With hybrid DFT (HSE06), we obtain for Ba4Hf3O10 (I4/mmm, no. 139) a net magnetic moment of 0.00 μB per atom.

With DFT (r2SCAN), we obtain for Sc3SeS3 (I4132, no. 214) a net magnetic moment of 0.00 μB per atom.